Task: estimate the r2SCAN+rVV10 result for Mg3Pd4Si (P4/mmm).
Answer: calculated band gap 0.00 eV

Task: estimate the HSE06 result for RbK3(SeO3)2 (P-3).
Answer: calculated band gap 5.68 eV

Q: What does DD-r2SCANH with spin-orbit coupling give for LiMgAlSe3 (P2_1)?
A: The calculated band gap is 4.73 eV.

Q: What does r2SCAN give for ZrSn2 (Fddd)?
A: The calculated band gap is 0.00 eV.